When the (110) surface of Mg4ZnIn3 (space group P4/mmm) is calculated with r2SCAN+rVV10, the surface energy σ is 0.8 J m⁻².
When the (103) surface plane of tetragonal Ba1 La2 O2 (space group I4/mmm) is calculated with DFT (r2SCAN), the surface energy σ is 0.5 J m⁻².
When the (311) surface plane of orthorhombic In5 Te3 (space group Cmcm) is calculated with r2SCAN+rVV10 (remark: perhaps lowered by a distortion), the surface energy σ is 0.3 J m⁻².
When the (112) surface plane of monoclinic Mo8 Nb1 W2 (space group C2/m) is calculated with DFT (r2SCAN), the surface energy σ is 3.1 J m⁻².
We ran DFT (r2SCAN) on the (010) surface plane of orthorhombic Al6 Fe6 Hf1 (space group Immm) and found that its surface energy σ is 2.1 J m⁻².
We ran DFT (r2SCAN) on the (001) surface plane of monoclinic La3 Pd1 Rh1 (space group P2<sub>1</sub>/c) (remark: perhaps lowered by a distortion) and found that its surface energy σ is 0.8 J m⁻².
When the (111) surface of ZrNi4Zn (space group F-43m) (no spin) is calculated with DFT (r2SCAN), the surface energy σ is 2.1 J m⁻².
When the (010) surface of YGeTe4 (space group Cmc21) is calculated with r2SCAN+rVV10, the surface energy σ is 0.2 J m⁻².
When the (20-3) surface of Sr2La2Cr3SbO12 (space group C2/m) is calculated with DFT (r2SCAN) (remark: may be polar), the surface energy σ is 1.4 J m⁻².
We ran r2SCAN+rVV10 on the (101) surface plane of triclinic Br4 Na1 Nd1 (space group P-1) and found that its surface energy σ is 0.3 J m⁻².
We ran r2SCAN+rVV10 on the (21-30) surface plane of hexagonal In1 Y2 (space group P6<sub>3</sub>/mmc) (remark: perhaps lowered by a distortion) and found that its surface energy σ is 1.2 J m⁻².
When the (111) surface plane of orthorhombic Cu1 O2 Pd1 (space group Pmna) is calculated with DFT (r2SCAN), the surface energy σ is 1.2 J m⁻².